G₀W₀@r²SCAN predicts that xenotime YPO<sub>4</sub> (gap: G0W0) has a theoretical E<sub>g</sub>^dir (G0W0, no excitonic effects) of 9.29 eV. derived from G₀W₀@r²SCAN gives GaTeCl (space group Pnnm) a theoretical E<sub>g</sub>^dir (G0W0, no excitonic effects) of 3.43 eV.